Task: estimate the r2SCAN+U result for TiCrPt$_2$O$_6$ (C2/m, monoclinic) (remark: the magnetic order is undecided).
Answer: largest atomic moment 2.41 μB, magnetisation 0.32 T, size of the spin polarisation at Fermi level 38 % and lead of parallel spins over the best other order 0.0 meV per magnetic atom

Q: What does r²SCAN give for Pd$_7$CoSi$_4$ (P$\bar{6}$2m, hexagonal) (remark: the magnetic order is undecided)?
A: The largest atomic moment is 1.65 μB, the magnetisation is 0.03 T, the size of the spin polarisation at Fermi level is 1 % and the lead of parallel spins over the best other order is -5 meV per magnetic atom.

Q: What does GGA-PBEsol give for Pd$_4$NiCoSi$_3$ (Amm2, orthorhombic) (remark: the magnetic order is undecided)?
A: The largest atomic moment is 0.56 μB, the magnetisation is 0.06 T, the size of the spin polarisation at Fermi level is 42 % and the lead of parallel spins over the best other order is 1 meV per magnetic atom.

Task: estimate the r2SCAN+U+rVV10 result for Mn(O$_2$)(SO$_4$)·7H$_2$O (P$\bar{1}$, triclinic).
Answer: largest atomic moment 2.45 μB, magnetisation 0.00 T and lead of parallel spins over the best other order -54 meV per magnetic atom